{"compound": "SrVAsO₆", "space_group": "No. 149", "method": "DFT (LDA)", "calculated energy band gap [eV]": 1.56}
{"compound": "Sr2CaMgCu4Sb4", "space_group": "C2/m", "system": "-1% biaxial strain in the (001) plane", "method": "DFT-HSE06", "calculated energy band gap [eV]": 0.00}
{"compound": "BiGa₂AlN₄", "space_group": "No. 39", "method": "DFT-HSE06", "calculated energy band gap [eV]": 0.97}
{"compound": "TiSOCl6", "space_group": "P-1", "system": "-3% biaxial strain in the (001) plane", "method": "HSE06+D3(BJ)", "calculated energy band gap [eV]": 3.59}
{"compound": "Rh₄Zn₃P", "space_group": "No. 139", "method": "DFT-HSE06", "calculated energy band gap [eV]": 0.00}
{"compound": "Zr₂CoGe", "space_group": "No. 11", "system": "biaxial ε_∥ = +1%, (010) plane", "method": "vdW-DF-C09", "calculated energy band gap [eV]": 0.00}
{"compound": "LuBiH₂O₂S₂", "space_group": "No. 6", "method": "r2SCAN0", "calculated energy band gap [eV]": 4.01}
{"compound": "ordered Cd₀.₅Hg₀.₅Se", "space_group": "No. 122", "method": "DFT-HSE06", "calculated energy band gap [eV]": 0.65}